formula & space group & case & functional & remark & result & experimental value \\
\hline
trigonal Bi$_2$Y$_2$SbCl & P3m1, trigonal & - & r²SCAN+rVV10 & - & volume 32 Å³ per atom & - \\
monoclinic Ga$_3$ScO$_6$ & Cm, monoclinic & (001) biaxial strain, ε = +2% & GFN1-xTB (tight binding) & - & energy relative to the unstrained cell 6.225 meV/atom; mean in-plane stress, positive in tension 4.514 GPa & - \\
trigonal Cu$_7$GeSi & P3m1, trigonal & - & r²SCAN+rVV10 & doubtful: it includes the strain energy of another functional's geometry & formation energy 0.0 eV per atom & - \\
Ge5Si3 & P3m1 & at 1.5 GPa & PBE0 & - & theoretical smallest direct gap 1.658 eV & - \\
trigonal Al$_2$GaAs$_3$ & P3m1, trigonal & -0.8% axial strain in the [1$\bar{1}$00] direction & DFT (PBEsol) & - & hole mass (harmonic mean over directions) 0.173 m_e; energy relative to the unstrained cell 0.516 meV/atom; uniaxial stress, positive in tension -0.863 GPa & - \\
trigonal ordered Mg$_{0.5}$Zn$_{0.5}$Se & P3m1, trigonal & - & DFT-LDA & - & lattice constant a 4.041 Å; lattice constant c 6.653 Å; density 4.370 g/cm³; mean distance to the nearest neighbour 2.449 Å & - \\
Al3P2As & I-4m2 & - & GW (G0W0 from PBEsol) & - & theoretical smallest direct gap 2.547 eV & - \\
tetragonal CuSnO$_2$ & P4mm, tetragonal & - & PBE+D3(BJ) & doubtful: it relaxed to a cell whose proportions differ from the given one's by over 8% & lowest optical phonon at the zone centre (negative if imaginary) 148.2 cm⁻¹ & - \\
orthorhombic ZnSrOTe & Cmcm, orthorhombic & - & DFT (PBEsol) & - & hole mass (harmonic mean over directions) 0.321 m_e & - \\
LaInOTe & R3m & - & MACE-MPA-0 (machine-learned potential) & - & shear modulus (Hill average) 19.28 GPa; Young's modulus (Hill average) 51.64 GPa; elastic constant C11 101.1 GPa; elastic constant C12 59.12 GPa; elastic constant C13 24.83 GPa; elastic constant C33 77.60 GPa & - \\
rhombohedral ordered Ge$_{0.1}$Si$_{0.9}$ & R3m, rhombohedral & +2% [1$\bar{1}$00] uniaxial strain, lateral dimensions fixed & DFT (PBE) & - & mean distance to the nearest neighbour 2.379 Å; shortest distance from Ge to its first shell of neighbours 2.407 Å; longest distance from Ge to its first shell of neighbours 2.432 Å & - \\
hexagonal TiCO$_4$ & P6$_3$mc, hexagonal & - & DFT (PBE) & doubtful: it includes the strain energy of another functional's geometry & formation energy -2.0 eV per atom & - \\
orthorhombic Ir$_3$O$_8$ & Cmmm, orthorhombic & - & PW91 & - & theoretical band gap 0.0 eV & - \\
MgZrO3 & Cm & - & vdW-DF2 & - & volume 13 Å³ per atom & - \\
cubic Zr$_3$SiO$_8$ & P$\bar{4}$3m, cubic & - & DFT (PBEsol) & - & theoretical band gap 3.9 eV & - \\
monoclinic ordered MnGa$_{0.6}$Al$_{0.4}$ & C2/m, monoclinic & FM state & r2SCAN meta-GGA & - & magnetic moment 1.4 μB per atom & - \\
hexagonal TiZrHfN$_3$ & P$\bar{6}$m2, hexagonal & (0001) biaxial strain, ε = +0.5% & PET-OMAD-S (machine-learned potential) & - & volume 11 Å³ per atom & - \\
trigonal TiGeSi$_2$O$_8$ & P3m1, trigonal & 5 GPa & DFT-LDA & - & volume 19 Å³ per atom & - \\
trigonal AgNaCl$_2$ & P$\bar{3}$m1, trigonal & - & rSCAN & doubtful: it includes the strain energy of another functional's geometry & energy relative to the P3m1 order -2.779 meV/atom & - \\
CoNi2B3 & Amm2 & +3% biaxial strain in the (001) plane, other dimensions held & SevenNet-l3i5 (machine-learned potential) & - & energy relative to the unstrained cell 22.53 meV/atom; mean in-plane stress, positive in tension 14.08 GPa & - \\
orthorhombic Co$_5$Ir$_3$ & Fmm2, orthorhombic & (100) biaxial strain, ε = -2.4% & DFT (PBEsol) & - & volume 12 Å³ per atom & - \\
HgZn5S4Se2 & Cm & +1.5% biaxial strain in the (001) plane, other dimensions held & r2SCAN meta-GGA & - & electron effective mass 0.15 electron masses & - \\
ZrSi3Ge4 & Cm & - & r2SCAN meta-GGA & - & formation energy 0.0 eV per atom & - \\
rhombohedral Al$_2$YLaO$_6$ & R32, rhombohedral & - & r2SCAN meta-GGA & - & formation energy -3.6 eV per atom & - \\
WMoSe4 & - & sheet & MACE-MPA-0 (machine-learned potential) & without LO-TO splitting & highest zone-center phonon 316 cm⁻¹ & - \\
Nb2O5 & Pmm2 & - & DFT (PBEsol) & - & formation energy -2.7 eV per atom & Nb2O5 (monoclinic): formation enthalpy = -1897 kJ/mol (298 K) \\
monoclinic ordered Ge$_{1.5}$Si$_{1.5}$N$_4$ & Pm, monoclinic & -0.5% axial strain in the [001] direction & MACE-MPA-0 (machine-learned potential) & - & energy relative to the unstrained cell 0.224 meV/atom; uniaxial stress, positive in tension -1.240 GPa & - \\
K2PtC2 & P-3m1 & +1% uniaxial strain along [11-20] & r2SCAN meta-GGA & - & mean transverse strain -0.265 % & - \\
InGaAl3As5 & R3m & - & DFT (PBE) & - & formation energy -0.4 eV per atom & - \\
cubic ordered BeSe$_{0.75}$S$_{0.25}$ & P$\bar{4}$3m, cubic & - & GFN1-xTB (tight binding) & - & volume 16 Å³ per atom & - \\
Sr2HfZrO6 & P4/mbm & -2.4% biaxial strain in the (001) plane & DFT (PBE) & - & strain normal to the (001) plane 1.352 % & - \\
monoclinic ordered CdS$_{0.75}$Se$_{0.25}$ & Cm, monoclinic & (001) biaxial strain, ε = -3% & Stillinger-Weber (force field) & - & energy relative to the unstrained cell 18.40 meV/atom; mean in-plane stress, positive in tension -3.996 GPa & - \\